First-principles data

hydroxylated monoclinic HfO2(-111) with 2.3 terminal and 2.3 bridging OH/nm², reaction O-H* + Hf(OtBu)4 → O-Hf(OtBu)3* + tBuOH (first ligand exchange), periodic surface cell, 1.31 nm² / r2SCAN+rVV10 (remark: crowded by its periodic images) / transition-state Bader charge of the reacting H atom 0.62 e / transition-state Bader charge of the reacting Hf atom 2.72 e
hydroxylated anatase TiO2(001) (4.7 terminal OH nm⁻²), reaction O-H* + ZnEt2 → O-ZnEt* + C2H6 (first ligand exchange), periodic surface cell, 1.28 nm² / r2SCAN+rVV10 / transition-state Bader charge of the reacting H atom 0.48 e / transition-state Bader charge of the reacting Zn atom 0.94 e / transition-state Bader charge of the reacting C atom -0.39 e